Computed values

Q: What does LDA on r2SCAN+rVV10 geometries give for a free-standing (111) slab of polar orthorhombic (Pca21) Hf$_{0.5}$Zr$_{0.5}$O$_{2}$ with 6 cation layers (P along c, Hf/Zr alternating planes, 1×2, +P face capped with 2 OH⁻ and −P face with 2 H⁺, 2×Y_Hf and 1×V_O per 91 Å² cell, dopants in the topmost cation layer at the OH⁻-capped +P face) (remark: not checked against measurements; includes a lasting rearrangement of the host)?
A: The dissolution energy of bixbyite Y$_{2}$O$_{3}$ with displaced host cations forming monoclinic HfO$_{2}$ is -1.158 eV per Y.